Mg6Pd2Ga in P-3m1 was studied in optB88-vdW (remark: doubtful: it includes the strain energy of another functional's geometry), where its E_f equals -0.38 eV atom⁻¹.
orthorhombic WMoRu5Ag in Amm2 was studied in HSE06 (remark: doubtful: it includes the strain energy of another functional's geometry), where its E_f equals 0.15 eV atom⁻¹.